First-principles data

Hf2BTe in #166
functional: r²SCAN+SOC
density of states within about 0.4 eV of the Fermi level: 0.373 states/eV per atom

intermetallic Sr2Rh3PtGa4 in #115, neutral V_Ga center (site 2 of 3), 30-atom simulation cell
functional: r2SCAN
density of states within about 0.4 eV of the Fermi level: 0.356 states/eV per atom

SrPtAl6 in P4/mmm, neutral Sr vacancy, 32-atom cell
functional: r2SCAN
density of states within about 0.4 eV of the Fermi level: 0.302 states/eV per atom

intermetallic YTiPt6 in #123
functional: MS-B86bl
density of states within about 0.4 eV of the Fermi level: 0.444 states/eV per atom